First-principles data

With HSE06, we obtain for the (010) face of monoclinic Cs₂Pb₂STe₂ (space group C2/m) (13.1 Å thick film) a computed band gap of 1.47 eV.
Calculations on the (110) face of tetragonal YSc₂Ni₃ (space group P4/mmm) (9.0 Å thick film) with HSE06 yield a computed band gap of 0.00 eV.
With HSE06, we obtain for tetragonal Mg₄Cu₅Zn (space group P4/mmm) a computed band gap of 0.00 eV.
With HSE06, we obtain for orthorhombic Cs₂TaBrCl₃I₂ (space group Fmm2) (remark: doubtful: a missing or small moment may come from starting with too little spin, or none) a computed band gap of 0.00 eV.